AgTiNbO5 in P-1 by r²SCAN+rVV10 => magnetic moment 0.00 Bohr magnetons per atom
Pd2HfO6 in Pnnm, #58 by r2SCAN => magnetic moment 0.00 Bohr magnetons per atom
Cs3PrN2 in P-421m by r2SCAN (remark: 4f moments left out; the magnetic order is undecided) => magnetic moment 0.08 Bohr magnetons per atom
ScW2Ge in C2/m by r2SCAN => magnetic moment 0.00 Bohr magnetons per atom
BiCrGeO5 in Pnnm, #58 by r²SCAN+U+rVV10 => magnetic moment 0.00 Bohr magnetons per atom
Ag3AlGe2 in Cmmm, #65 by r2SCAN => magnetic moment 0.00 Bohr magnetons per atom
W5N6 in P6322, #182 by r2SCAN => magnetic moment 0.00 Bohr magnetons per atom
Th4Pt3AuCdBi in Pm, #6 by r2SCAN => magnetic moment 0.00 Bohr magnetons per atom
YZr5O9Se2F in Pmm2, #25 by r2SCAN => magnetic moment 0.00 Bohr magnetons per atom
AgCu3S8 in R-3, #148 by r²SCAN+rVV10 => magnetic moment 0.00 Bohr magnetons per atom
Sn4As2Se in Cmcm by r²SCAN+rVV10 => magnetic moment 0.00 Bohr magnetons per atom
Ga4VO8 in C2/m, #12 by r²SCAN+U (remark: the magnetic order is undecided) => magnetic moment 0.08 Bohr magnetons per atom